Computed values

Compound; Symmetry; System; Method; Remark; Result
As_Si near the Si4O5N2/Si(001) interface; -; site with 1 N and 3 O neighbors in amorphous Si4O5N2, 1.6 Å away from interface 2; r2SCAN; "one site in one model; includes a wider rearrangement of the stack; not converged with the cell's size; the same calculation in HSE06 missed its lab check"; thermodynamic charge-state transition energy (+1/0) from the top of the silicon valence band 0.35 eV
step SiF2N(CH3)2* → N(CH3)2* + SiF2* on the (131) surface of C54-TiSi2 (a < b < c) with Si/Ti termination; -; -; r2SCAN+rVV10//rev-vdW-DF2; not checked against measurements; Δ_rE for separately adsorbed species 0.38 eV
clean InAs(110) surface; -; "reaction H2Se(g) → SeH* + H* (dissociative adsorption; SeH goes to the In atom and H to the As atom) at two bonded surface atoms (bare In and bare As), 1.57 nm² simulation cell"; transition-state theory on r2SCAN+rVV10; this method missed its lab check on barriers; "log₁₀ of the rate of crossing the barrier from the gas, per free site, in s⁻¹, at p = 1 Torr and T = 400 °C 2.8; log₁₀ of the rate of crossing the barrier from the gas, per free site, in s⁻¹, at p = 1 Torr and T = 550 °C 2.8; log₁₀ of the rate of crossing the barrier from the gas, per free site, in s⁻¹, at p = 1 Torr and T = 700 °C 2.8; log10 of the surface reaction rate constant in s⁻¹, starting from the adsorbed state, at 400 °C 7.6; log10 of the surface reaction rate constant in s⁻¹, starting from the adsorbed state, at 550 °C 8.5; log10 of the surface reaction rate constant in s⁻¹, starting from the adsorbed state, at 700 °C 9.2"
IGZO; R3m; H interstitial, ordered approximant, net defect charge +1 e, 1×10²⁶ defects/m³, e-ph scattering omitted; PBEsol (partly with r2SCAN force constants) + T-matrix and Boltzmann transport; "the same calculation in r2SCAN missed its lab check on dopants that give free carriers; the defect's scattering is probably a little low; the real, disordered material conducts heat much less well; rough, as an atom is too loosely held to be harmonic"; "mean inverse phonon lifetime at 1 THz from defect-induced force-constant changes alone 2.6 ns⁻¹; mean inverse phonon lifetime at 1.5 THz from defect-induced force-constant changes alone 26 ns⁻¹; mean inverse phonon lifetime at 2 THz from defect-induced force-constant changes alone 100 ns⁻¹"
amorphous In-Ga-Zn oxide (In:Ga:Zn = 10:1:1); -; "O atom (bonded to 4 In; 3.75 Å from the defect) at an O vacancy holding one H (charge -1; as H on metal; the missing O was bonded to 4 In; nearest metals In at 1.7 Å, In at 1.9 Å, In at 2.6 Å, In at 2.6 Å and In at 4.0 Å)"; r2SCAN; "such values missed their lab check; a learned potential made the glass; it may ionize in a larger cell; metals trap two of the electrons, and in HSE06 such forms are almost never as stable as charge +1"; "NQCC C_Q for ¹⁷O -3.20 MHz; electric field gradient asymmetry parameter 0.53"
reaction Hf(cyclo[CCHCHCHCH])Cp(NH)* → Hf(cyclo[CCHCHCHCH])(Cp)* + NH* on Hf/N-terminated HfN(100); -; -; rev-vdW-DF2; -; "Hf-N bond length in the transition state (breaking bond) 3.29 Å; modulus of the imaginary harmonic frequency of the transition structure on a rigid slab 110 cm⁻¹; total net Bader charge of the adsorbed species in the TS geometry -1.34 e; zero-point energy correction to the forward activation energy 0.03 eV"
the reaction CH3CH2CH2CH2* → CH3CH2CH2CH* + H* on Rh(100); -; -; optB88-vdW//rev-vdW-DF2; the same calculation in rev-vdW-DF2 missed its lab check; reaction barrier measured from the adsorbed reactant 0.37 eV
breaking by HF2⁻ in the presence of NH4⁺, in water, of the Si-Si bond of an edge SiHF-Si on a ten-atom silicon cage capped with H (a (100)-face cluster model of silicon); -; 1 M pre-complexed etchant, +3 explicit H2O, associative route; ωB97M-V/C-PCM//B3LYP-D4; "this method missed its lab check; the change with temperature is unreliable"; log10(k_Eyring/s⁻¹) per bond at 80 °C with 1 mol/L pre-associated etchant 1.7
zinc-blende gallium monophosphide; -; N dopant on a P site neighboring the H interstitial, charge -1, C2v symmetry, atom: the defect's N, with 4 Ga and 1 H as neighbours; r2SCAN; the cell may be too small; "single-atom spring constant k_max along the stiffest direction with all other atoms clamped 14.1 eV/Å²; intermediate principal value of the onsite force-constant tensor Φ_ii (all other atoms clamped) 13.8 eV/Å²; smallest eigenvalue of the on-site force-constant matrix with all other atoms held fixed 8.38 eV/Å²"
fluorinated wz-ZnO(10-10), 11.9 F nm⁻²; -; ligand transfer F* + CF3COOH → CF3COO* + HF, which hands CF3COO to a top Zn atom (originally bonded to 4 F and 1 O), in-plane supercell area: 1.34 nm2; HSE06-D3(BJ)//r2SCAN+rVV10; "not checked against measurements; the product has a lower form; the surface is metastable, as it has a lower form"; "overall reaction energy, separated reactants to separated products -0.06 eV; ΔE_des of the gaseous product 0.47 eV"
Si0.5Ge0.5(100), with OH on each dimer's Si and H on its Ge, on alternate sides of the row; -; band of the bend of GeH bonded to Ge and two Si (2 modes per cell) at the reacting site before the step O-H* + SiMe3(NMe2) → O-SiMe3* + HNMe2, 1.2 nm² cell; rev-vdW-DF2; one random arrangement of the alloy; intensity-weighted band centre (harmonic) 531 cm⁻¹
ZB indium monophosphide; -; O dopant on a P site neighboring an O dopant on a P site, charge 0, C2v symmetry, local vibrational mode: the highest of 5, shared by the defect's O and O; r2SCAN; -; "fraction of the mode's kinetic energy on the other of the two defect O atoms 0.51; fraction of the mode's kinetic energy on one of the two O atoms of the defect 0.41; tilt of the oscillation direction away from ⟨111⟩ for the other O atom of the defect complex 16 degrees"
InAlP2 (P-4m2) with 3.12% Te substitution for P (6.8×10²⁰ cm⁻³); -; ordered-alloy model without spin-orbit coupling, periodic arrangement of neutral dopant atoms, undoped bulk r2SCAN cell dimensions; TASK on r2SCAN geometries; "the same calculation in HSE06 missed its lab check; the sampled k-points may miss some valleys"; "conductivity effective mass of the undoped host with an equal electron concentration in jellium 0.472 m_0; unscreened ω_p of the jellium-compensated pristine host at equal electron concentration 1.41 eV"
CH3I adsorbed on Si-terminated HfSi(210) (axes b < c < a); -; -; optB88-vdW//rev-vdW-DF2; the same calculation in rev-vdW-DF2 missed its lab check; "adsorption energy E_ads (negative = bound) -1.03 eV; formation energy E_f with respect to gaseous CH4, HI and H2 -0.39 eV"
non-crystalline In-Zn oxide of metal composition In:Zn = 2:1; -; O atom (bonded to 2 In and 2 Zn at 1.90 to 2.25 Å), quenched structure 7, no defects; r2SCAN with semicore states; "such values missed their lab check; a learned potential made the glass"; NQCC C_Q for ¹⁷O 1.74 MHz
cubic gallium(III) antimonide; -; I dopant on a Sb site, Δμ_i = 0 for all elements, relative to the elemental phases; rev-vdW-DF2 with HSE06 band edges; "an unsure finite-size correction; not checked against measurements"; "formation energy for E_F in the middle of the band gap 1.27 eV; ground-state defect charge for E_F − E_V = E_g/2 2 e"